DFT results

r²SCAN with HSE06 band edges predicts that the Oᵢ defect in Hf₂ON₂ (I4/mmm, tetragonal) (remark: further charges may be stable) has a 300 K emission peak width (FWHM) for capture of a VBM hole by the -2 charge state of 0.53 eV.
DD-RSH-CAM gives the V_O defect in CH₁₀AlFN₂O₆P₂ (Cmcm, orthorhombic) (Wyckoff site 16h, x = 0.08, y = 0.16, z = 0.57) (remark: further charges may be stable) an ε(+/2+) − E_v of 3.49 eV, an E_c − ε(+/2+) of 6.62 eV, an ε(0/+) − E_v of 4.83 eV and an E_c − ε(0/+) of 5.28 eV.
r2SCAN meta-GGA predicts that a small hole polaron in CaGe₄O₉ (C2, monoclinic) has an E_trap of 1.00 eV, an energy level above the valence band maximum of 2.45 eV, a lattice deformation energy of 1.45 eV and an activation energy for hopping of 0.11 eV.
r²SCAN+rVV10 gives the In₂GeTe(101) surface (I4̄2d, tetragonal) (top layer a half-occupied layer of Te, then In, from the bulk band edges) an ionization potential (IP) of 5.1 eV.
r²SCAN+rVV10 predicts that the B3 aluminium antimonide(110) surface (top layer AlSb, then AlSb) has an out-of-plane displacement of outer aluminum atoms (positive away from the slab centre) of -0.53 angstrom and an out-of-plane displacement of outer antimony atoms (positive away from the slab centre) of 0.26 angstrom.
r2SCAN meta-GGA gives the Fe₈N(001) surface (I4/mmm, tetragonal) (top layer a half-occupied layer of Fe, then 2 Fe) a work function φ of 3.9 eV.
r²SCAN with HSE06 band edges gives the Hᵢ defect in yttrium molybdate (Pba2, orthorhombic) a 300 K emission peak width (FWHM) for capture of a VBM hole by the 0 charge state of 0.75 eV.
r2SCAN meta-GGA predicts that the (100) surface of Nb4NiP (P4/mcc) (ending in half a plane of P over Nb) has a specific surface energy of 2.4 J/m^2.
r²SCAN+rVV10 with HSE06 band edges predicts that the Cu_Mg defect in zincblende magnesium telluride (in the growth regime where the defect forms most readily) has a formation energy (charge +1, Fermi level at VBM) of 0.80 eV, a formation energy (charge 0, Fermi level at VBM) of 1.01 eV and a formation energy (charge -1, Fermi level at VBM) of 2.09 eV.
r2SCAN meta-GGA predicts that the random-alloy phase of ScₓZr₁₋ₓN (x = 0.5) (Fm3̄m, cubic) (remark: Its Zr was calculated without spin, though such an ion may have a moment. In our three tests the state with spin was the lower, so these values may be a wrong state's) has a mixing enthalpy ΔH_mix of -39.3 meV atom⁻¹, an interaction parameter Ω of -0.315 eV per shared site, a calculated density of 5.83 g/cm^3 and a relative excess volume V^E/V_Vegard of -0.1 %.
HSE06 hybrid DFT gives the (210) surface of rock-salt MgSe (Fm-3m) (ending in MgSe over MgSe, from the bulk band edges) an electron affinity of 3.1 eV.
HSE06 hybrid DFT gives the (110) surface of RbOH (Cmc21) (ending in H over O, from the bulk band edges) an electron affinity of 0.1 eV.
r²SCAN with HSE06 band edges gives interstitial Al in Ga3AlO6 (P-1) (remark: further charges may be stable) an ε(+/3+) − E_v of 3.96 eV and an E_c − ε(+/3+) of 0.68 eV.
r2SCAN meta-GGA gives the SnLa₃O₃(100) surface (C2/m, monoclinic) (top layer O, then Sn) an out-of-plane displacement of outer oxygen atoms (positive away from the slab centre) of -0.21 angstrom.
r2SCAN meta-GGA gives the V_In× defect in In₂Ba₇Se₆F₈ (C2/m, monoclinic) (In-rich) a formation energy E_f of 2.9 eV.
r2SCAN meta-GGA predicts that the (110) surface of Be2SnSiAs4 (I-4) (ending in As over BeSi, from the bulk band edges) has an ionization potential (IP) of 5.3 eV.